Computed values

Al₂Y (No. 194) / r2SCAN / mass per unit volume 3.92 g/cm3 / decomposition energy ΔEd (compound minus competing phases) 8 meV/atom / E_coh per atom 4.34 eV/atom / density of states at the Fermi energy 0.49 per eV per atom; vs experimental value: Al2Y (Fd-3m): density = 3.933 g/cm³ (X-ray density)
Be₃MgTe₄ (No. 31) / r2SCAN+rVV10 / mass per unit volume 4.68 g/cm3 / decomposition energy ΔEd (compound minus competing phases) 43 meV/atom / E_coh per atom 3.50 eV/atom
CoNi₃Pd₄Sn₈Zr₈ (No. 119) / r2SCAN / mass per unit volume 7.98 g/cm3 / decomposition energy ΔEd (compound minus competing phases) 12 meV/atom / E_coh per atom 5.21 eV/atom / density of states at the Fermi energy 0.30 per eV per atom
BiH₂LiO₄ (No. 14) / r2SCAN+rVV10 / mass per unit volume 6.30 g/cm3 / decomposition energy ΔEd (compound minus competing phases) -4 meV/atom / E_coh per atom 3.82 eV/atom
Be₄PdZn (No. 216) / r2SCAN / mass per unit volume 5.92 g/cm3 / decomposition energy ΔEd (compound minus competing phases) -12 meV/atom / E_coh per atom 3.78 eV/atom / density of states at the Fermi energy 0.15 per eV per atom
Ni15O16 (I4/mmm) / r2SCAN+U / mass per unit volume 6.54 g/cm3 / decomposition energy ΔEd (compound minus competing phases) 25 meV/atom
C₃CaNb₂ (No. 12) / r2SCAN / mass per unit volume 5.84 g/cm3 / decomposition energy ΔEd (compound minus competing phases) 250 meV/atom / E_coh per atom 6.58 eV/atom / density of states at the Fermi energy 0.16 per eV per atom
GaAl3N4 (P3m1) / r2SCAN / mass per unit volume 4.03 g/cm3 / decomposition energy ΔEd (compound minus competing phases) 6 meV/atom / E_coh per atom 5.48 eV/atom